Calculated properties

We ran r²SCAN on an O atom (bonded to 3 In and 1 Zn; 3.81 Å from the defect) at interstitial H (charge -1; as a hydroxyl; nearest metals In at 2.4 Å, In at 2.5 Å, In at 2.6 Å, In at 2.9 Å and In at 3.1 Å) in amorphous multicomponent oxide with In, Ga and Zn cations in a mole ratio of 10:1:1 (remark: not checked against measurements; a learned potential made the glass; it may ionize in a larger cell; metals trap two of the electrons, and in HSE06 such forms are almost never as stable as charge +1; without the cell's charged background, about 0.2 eV higher per unit of positive charge; with the core hole its sign may differ) and found that its initial-state O 1s binding-energy shift (relative to its element's mean in the defect-free film) is 0.20 eV and its initial-state O 1s binding-energy shift (relative to the same atom without the defect) is -0.11 eV.
When the gas-phase reaction ZrCl3(OiPr) → ZrHCl3 + Me2CO is calculated with r2SCAN-D4//PBE0-D3(BJ) (remark: not checked against measurements; the saddle lies below the separated products; a structure keeps a stray imaginary mode), the activation enthalpy at 298 K (one step) is 184.5 kJ/mol.